{"compound": "interstitial oxygen near the interface between amorphous HfO2 and the underlying amorphous InGa3Zn2O8", "system": "0.7 Å into the amorphous HfO2 from interface 1, bonded to 2 O at charge +2, bonded to 2 Hf + 2 Zn at charge -2", "method": "TASK", "remark": "one site in one model; the glass itself may hold the carrier; includes a wider rearrangement of the stack; not converged with the cell's size; the same calculation in HSE06 missed its lab check", "thermodynamic charge-state transition energy (+1/0) measured from the valence band top of amorphous InGa3Zn2O8 [eV]": 0.59, "thermodynamic charge-state transition energy (0/-2) measured from the valence band top of amorphous InGa3Zn2O8 [eV]": 0.96}
{"compound": "bcc Mo Σ5 (210)[001] symmetrical tilt grain boundary with Ca impurity", "system": "one solute atom per 0.89 nm²", "method": "RPBE", "remark": "the same calculation in r2SCAN missed its lab check", "segregation energy at the most stable site, relative to a substitutional site in bulk Mo (negative = favorable segregation) [eV]": -1.43}